With rVV10, we obtain for CrW$_{2}$Se$_{4}$Te$_{2}$ (space group P3m1) (ε = -3.6% along [0001], all other strain components zero) (remark: not the ground state; doubtful) a strain energy E$_{s}$ of 5.949 meV atom⁻¹ and a uniaxial stress (+ tensile, − compressive) of -2.557 GPa.
With DFT-r2SCAN, we obtain for Sr2RuH6 (space group Fm-3m) (+3% biaxial strain in the (001) plane) a strain energy E$_{s}$ of 7.981 meV atom⁻¹ and a half-trace of the in-plane stress tensor (compression negative) of 3.359 GPa.